First-principles data

According to DFT-PBEsol, the band of the O-H stretch of weakly hydrogen-bonded OH bonded to Si (one mode per cell) at the reacting site after the step O-H* + SiH3(NiPr2) → O-SiH3* + HNiPr2 on amorphous SiO2 with 4.1 OH per nm² (1.5 nm² cell) (remark: one small patch, and a learned potential made the glass; the product may have lower forms) has a mean length of the stretching bonds of 0.979 Å.